Simulation summary

Calculations on InGa₂BAs₄ in No. 160 (-0.8% biaxial strain in the (0001) plane) with GGA-PBEsol yield a volume of 21 Å³/atom.